Calculated properties

- P-4m2 InGaSb2(100) [zincblende (110)] on Pmn21 Ag3PS4(100): r2SCAN+rVV10 work of separation 0.688 J/m², shortest distance across 2.36 Å, interface dipole -0.212 eV
- CaGeN2 (100) [I-42d]/CaMg2N2 (10-11) [P-3m1]: r2SCAN+rVV10 work of separation 1.19 J/m², shortest distance across 1.25 Å, interface dipole 2.57 eV